Computed values

Crystal, Space group, System, Method, Result
GeBiInTe4, -, "sheet, +1% biaxial strain in its plane", DFT-PBE, conduction-band effective mass 0.25 m_0
WNbSe2Te2, "P3m1, trigonal", (0001) plane strained biaxially by +1.5%, optB88-vdW, volume 25.6 Å³/atom